Computed values

| Crystal | System | Functional | Remark | Core-level O 1s binding-energy shift (relative to its element's mean in the defect-free film) [eV] |
|---|---|---|---|---|
| amorphous InGaZnO4 with a low mass density of 5.53 g cm⁻³ | O atom (neighbours Zn at 1.91 Å (which has 3 O), Ga at 1.93 Å (4 O), Zn at 2.12 Å (4 O), In at 2.26 Å (5 O); 2.48 Å from the defect) at an O vacancy (charge +2; the missing O was bonded to 2 In and 1 Zn; nearest metals In at 2.2 Å, In at 2.4 Å, Zn at 2.6 Å, Zn at 3.7 Å and Zn at 3.7 Å) | LAK ΔSCF on r2SCAN geometries | not checked against measurements; a learned potential made the glass; without the cell's charged background, about 0.2 eV higher per unit of positive charge | 0.67 |